| Crystal | Space group | System | Functional | Remark | Calculated band gap [eV] | experiment |
|---|---|---|---|---|---|---|
| Sr2SiCO6 | R32 | at the lattice parameters of Ca2SiCO6 | HSE06@PBE | - | 5.70 | - |
| Ga3PAs2 | P6_3mc | - | DFT-PBEsol | - | 0.73 | - |
| Cd2Hg2ZnTe5 | Imm2 | - | DFT-PBEsol | doubtful: the gap is so narrow that the bands may be crossed or inverted | 0.05 | - |
| MgSiN2 | R3m | - | GW (G₀W₀@PBEsol) | - | 3.01 | MgSiN2 (Pna21): band gap 5.6 eV (X-ray emission and absorption) |
| AgCuO | Cmcm | +3% biaxial strain in the (100) plane | PBE+D3(BJ) | - | 0.77 | - |
| CoCuSn8 | C222 | - | DFT-PBE | - | 0.00 | - |
| Cs4BiTaCl12 | P-3m1 | - | hybrid DFT (HSE06) | - | 2.28 | - |
| Co10Pd5Ni | Pm | +2% strain applied along the [001] axis | DFT-PBEsol | - | 0.00 | - |
| MgBi2Se4 | - | isolated sheet, at the lattice parameters of MgIn2Se4 | DFT-PBE | - | 0.45 | - |
| CaCu5-type SrCu5 | - | -3% biaxial strain parallel to (0001), zero out-of-plane strain | LDA (VWN) | - | 0.00 | - |
| Mn | Fm-3m | at a pressure of 6 GPa | WC | - | 0.00 | Mn (β, P4132) at ambient pressure: band gap 0 eV (metallic, no gap) |
| HfGeSi4N8 | Pm | (001) plane strained biaxially by -2.4% | GFN1-xTB (tight binding) | - | 2.00 | - |